Computed values

Q: What does HSE06 hybrid DFT give for tetragonal Sr2Au [I4/mmm, no. 139]?
A: The stiffness matrix element C33 is 35.56 GPa, the stiffness matrix element C44 is 9.53 GPa, the Poisson's ratio ν_H in the Hill approximation is 0.289, the longitudinal wave speed c_L in a polycrystal is 2.560 km s⁻¹, the polycrystalline transverse sound velocity is 1.394 km s⁻¹ and the Debye characteristic temperature from elastic data is 139.3 K.

Task: estimate the HSE06 hybrid DFT result for tetragonal V2Ru3Cu [P4/mmm, no. 123].
Answer: stiffness matrix element C33 364.0 GPa, stiffness matrix element C44 114.7 GPa, Poisson's ratio ν_H in the Hill approximation 0.292, longitudinal wave speed c_L in a polycrystal 6.524 km s⁻¹, polycrystalline transverse sound velocity 3.536 km s⁻¹ and Debye characteristic temperature from elastic data 499.8 K

Q: What does GGA-PBEsol give for trigonal NbTa4Mo [P3m1, no. 156]?
A: The stiffness matrix element C33 is 292.2 GPa, the stiffness matrix element C44 is 74.45 GPa, the Drude plasma energy ħω_p averaged over directions is 6.633 eV, the ω_p (basal plane) is 6.567 eV, the Drude plasma frequency for light polarized along c is 6.764 eV and the directionally averaged resistivity–mean free path product is 6.316 10⁻¹⁶ Ω m².

Q: What does GGA-PBEsol give for SrY2Ag2Au [I4mm]?
A: The stiffness matrix element C33 is 99.19 GPa, the stiffness matrix element C44 is 26.73 GPa, the largest normal-mode wavenumber at the simulation cell's Brillouin-zone center is 157.8 cm⁻¹, the Poisson's ratio ν_H in the Hill approximation is 0.305, the longitudinal wave speed c_L in a polycrystal is 3.591 km s⁻¹ and the polycrystalline transverse sound velocity is 1.901 km s⁻¹.

Q: What does HSE06 hybrid DFT give for tetragonal Y2RuZn [P4/mmm, no. 123]?
A: The stiffness matrix element C33 is 107.2 GPa, the stiffness matrix element C44 is 42.18 GPa, the Poisson's ratio ν_H in the Hill approximation is 0.276, the longitudinal wave speed c_L in a polycrystal is 4.544 km s⁻¹, the polycrystalline transverse sound velocity is 2.526 km s⁻¹ and the Debye characteristic temperature from elastic data is 302.3 K.

Task: estimate the GGA-PBEsol result for CaMg4Ge3 [P4/mmm].
Answer: stiffness matrix element C33 109.6 GPa, stiffness matrix element C44 26.37 GPa, Poisson's ratio ν_H in the Hill approximation 0.251, longitudinal wave speed c_L in a polycrystal 5.274 km s⁻¹, polycrystalline transverse sound velocity 3.042 km s⁻¹ and Debye characteristic temperature from elastic data 360.4 K

Q: What does r2SCAN meta-GGA give for trigonal LaYZn2In2 [P-3m1, no. 164]?
A: The stiffness matrix element C33 is 83.76 GPa, the stiffness matrix element C44 is 50.03 GPa, the Drude plasma energy ħω_p averaged over directions is 3.373 eV, the ω_p (basal plane) is 3.860 eV, the Drude plasma frequency for light polarized along c is 2.081 eV and the directionally averaged resistivity–mean free path product is 21.42 10⁻¹⁶ Ω m².

Task: estimate the GGA-PBEsol result for tetragonal HfO2 [P42/nmc, no. 137] (at 2.5 GPa).
Answer: stiffness matrix element C33 366.3 GPa, stiffness matrix element C44 38.51 GPa and Poisson's ratio ν_H in the Hill approximation 0.326
Experimentally, HfO2 (phase not stated) at ambient pressure has a Poisson's ratio of 0.25 (bulk value).

Q: What does r2SCAN meta-GGA give for LuSbS [I4/mmm]?
A: The stiffness matrix element C33 is 171.8 GPa, the stiffness matrix element C44 is 30.46 GPa, the Poisson's ratio ν_H in the Hill approximation is 0.296, the longitudinal wave speed c_L in a polycrystal is 4.085 km s⁻¹, the polycrystalline transverse sound velocity is 2.198 km s⁻¹ and the Debye characteristic temperature from elastic data is 256.7 K.

Q: What does GGA-PBEsol give for rhombohedral Ti2Zn2C [R-3m, no. 166]?
A: The stiffness matrix element C33 is 189.2 GPa, the stiffness matrix element C44 is 32.29 GPa, the Drude plasma energy ħω_p averaged over directions is 3.223 eV, the ω_p (basal plane) is 3.518 eV, the Drude plasma frequency for light polarized along c is 2.533 eV and the directionally averaged resistivity–mean free path product is 19.00 10⁻¹⁶ Ω m².

Q: What does SG4 give for trigonal PtPbBiO6 [P312, no. 149]?
A: The stiffness matrix element C33 is 72.36 GPa, the stiffness matrix element C44 is 45.44 GPa, the Poisson's ratio ν_H in the Hill approximation is 0.282, the longitudinal wave speed c_L in a polycrystal is 3.872 km s⁻¹, the polycrystalline transverse sound velocity is 2.133 km s⁻¹ and the Debye characteristic temperature from elastic data is 293.3 K.

Task: estimate the GGA-PBEsol result for Nb4C2PS [P-6m2].
Answer: stiffness matrix element C33 362.2 GPa, stiffness matrix element C44 161.5 GPa, Poisson's ratio ν_H in the Hill approximation 0.265, longitudinal wave speed c_L in a polycrystal 7.450 km s⁻¹, polycrystalline transverse sound velocity 4.212 km s⁻¹ and Debye characteristic temperature from elastic data 587.9 K

Q: What does GGA-PBEsol give for tetragonal Ti2RhSi2 [P4/mbm, no. 127]?
A: The stiffness matrix element C33 is 263.9 GPa, the stiffness matrix element C44 is 130.6 GPa, the Poisson's ratio ν_H in the Hill approximation is 0.233, the longitudinal wave speed c_L in a polycrystal is 7.604 km s⁻¹, the polycrystalline transverse sound velocity is 4.486 km s⁻¹ and the Debye characteristic temperature from elastic data is 609.5 K.

Q: What does HSE06+D3(BJ) give for HgP2 [P63/mmc]?
A: The stiffness matrix element C33 is 42.00 GPa, the stiffness matrix element C44 is 8.92 GPa and the Poisson's ratio ν_H in the Hill approximation is 0.235.

Task: estimate the GGA-PBEsol result for tetragonal KCd2AlS4 [I-42m, no. 121].
Answer: stiffness matrix element C33 30.63 GPa, stiffness matrix element C44 19.37 GPa, Poisson's ratio ν_H in the Hill approximation 0.363, longitudinal wave speed c_L in a polycrystal 3.928 km s⁻¹, polycrystalline transverse sound velocity 1.821 km s⁻¹ and Debye characteristic temperature from elastic data 211.4 K

Q: What does r2SCAN meta-GGA give for PbFCl-type ZrOS?
A: The stiffness matrix element C33 is 287.7 GPa, the stiffness matrix element C44 is 96.23 GPa, the Poisson's ratio ν_H in the Hill approximation is 0.278, the longitudinal wave speed c_L in a polycrystal is 7.379 km s⁻¹, the polycrystalline transverse sound velocity is 4.091 km s⁻¹ and the Debye characteristic temperature from elastic data is 565.9 K.